Calculated properties

Fe2S2O9 (Fdd2, No. 43) by PBE+U => calculated band gap on the k-point mesh, which may exceed the true gap (0 if below 0.1 eV) 0.93 eV
TiGaO3 (Pm-3m, No. 221) by revPBE => volume 11.8 A^3/atom
α-Ti (P63/mmc, No. 194), biaxial ε∥ = -1.6%, (0001) plane by vdW-DF-C09 (remark: without LO-TO splitting) => highest-frequency Γ mode without LO–TO splitting 201 cm^-1
Au3Fe (C2/m) by EAM (force field) => lowest ω_opt(Γ) (< 0 if imaginary) 62.50 cm^-1